DFT results

Q: What does r2SCAN+U give for Ra2NdFeO5 [Ima2]?
A: The energy of formation is -2.75 eV/atom.

Task: estimate the rev-vdW-DF2 result for CI2La2 [R-3m].
Answer: energy of formation -0.94 eV/atom

Q: What does r2SCAN+rVV10 give for Ge2SeTe [R3m]?
A: The energy of formation is -0.10 eV/atom.

Q: What does r2SCAN+rVV10 give for CoSSb [P2_13]?
A: The energy of formation is -0.39 eV/atom.

Q: What does r2SCAN+U give for AlB2NiO6 [P-1]?
A: The energy of formation is -2.39 eV/atom.

Task: estimate the DFT (PBEsol) result for Sr2ZrNbO6 [P21/c].
Answer: energy of formation -3.13 eV/atom

Task: estimate the r2SCAN meta-GGA result for CuEuF4 [I4/mcm].
Answer: energy of formation -3.11 eV/atom

Task: estimate the DFT (PBE) result for C2LaNaO6 [Pmc2_1].
Answer: energy of formation -2.12 eV/atom

Q: What does r2SCAN+rVV10 give for HMnO4Sn [Pc]?
A: The energy of formation is -1.78 eV/atom.

Task: estimate the r2SCAN+rVV10 result for Ca5I2Se4 [P-3m1].
Answer: energy of formation -2.16 eV/atom

Task: estimate the DFT (PBE) result for CuMnZn [I4mm].
Answer: energy of formation 0.06 eV/atom

Q: What does r2SCAN meta-GGA give for FLi5Mg3MoO8 [P1]?
A: The energy of formation is -2.56 eV/atom.

Task: estimate the r2SCAN meta-GGA result for KScS2 [R-3m].
Answer: energy of formation -2.04 eV/atom

Task: estimate the HSE06 hybrid DFT result for Lu2HfO4F2 [P-3m1].
Answer: energy of formation -3.80 eV/atom

Task: estimate the r2SCAN meta-GGA result for EuN2Ti [R-3m].
Answer: energy of formation -1.54 eV/atom

Q: What does r2SCAN meta-GGA give for O8Pa3Rb [Amm2] (without spin polarization)?
A: The energy of formation is -3.56 eV/atom.

Q: What does r2SCAN meta-GGA give for DyLuS3 [R32]?
A: The energy of formation is -2.35 eV/atom.

Q: What does r2SCAN meta-GGA give for Pd3Pt2Sb2 [Ibam]?
A: The energy of formation is -0.37 eV/atom.

Q: What does r2SCAN+rVV10 give for As4Li2Mn5 [I-42m]?
A: The energy of formation is -0.56 eV/atom.

Task: estimate the r2SCAN+U+rVV10 result for Mn(OH)3 [Cc].
Answer: energy of formation -1.41 eV/atom
Measurements on Mn(OH)3 (phase not stated) find a formation enthalpy of -221 kcal/mol (298 K).

Task: estimate the r2SCAN+U result for BiFeKLaO6 [C2/m].
Answer: energy of formation -2.09 eV/atom

Task: estimate the r2SCAN meta-GGA result for BGe2Ti3V3 [P-62m] (without spin polarization).
Answer: energy of formation -0.61 eV/atom

Q: What does DFT (PBE) give for hexagonal K3Bi [P63/mmc]?
A: The energy of formation is -0.39 eV/atom.
Experimentally, it has a formation enthalpy of -226.4 kJ/mol.

Q: What does r2SCAN+rVV10 give for Al4Te9Tl2 [P4/m]?
A: The energy of formation is -0.45 eV/atom.

Task: estimate the r2SCAN meta-GGA result for Cd2B2O5 [P-1].
Answer: energy of formation -2.06 eV/atom

Q: What does r2SCAN meta-GGA give for Ba3Mn2Ni4As6 [Fmmm]?
A: The energy of formation is -0.79 eV/atom.

Q: What does r2SCAN meta-GGA give for B8Ta3 [Cmmm]?
A: The energy of formation is -0.62 eV/atom.

Q: What does r2SCAN+rVV10 give for BaFSbSr [P2_1/c] (without spin polarization)?
A: The energy of formation is -2.42 eV/atom.

Q: What does r2SCAN+rVV10 give for BrCsI2Sn perovskite [P4/mmm]?
A: The energy of formation is -1.14 eV/atom.

Q: What does optB86b-vdW give for F6HgSn [R-3]?
A: The energy of formation is -2.15 eV/atom.

Task: estimate the r2SCAN meta-GGA result for LaBiSb4 [P21/m].
Answer: energy of formation -0.50 eV/atom

Task: estimate the r2SCAN meta-GGA result for LiIrAl2 [Fm-3m].
Answer: energy of formation -0.78 eV/atom